Task: estimate the r2SCAN with semicore states result for an O atom (bonded to 2 In and 2 Zn at 1.96 to 2.32 Å) in low-density a-InGaZnO4 model with ρ = 4.75 g·cm⁻³ (defect-free, quenched sample 3) (remark: such values missed their lab check; a learned potential made the glass).
Answer: ¹⁷O QCC (C_Q) 2.29 MHz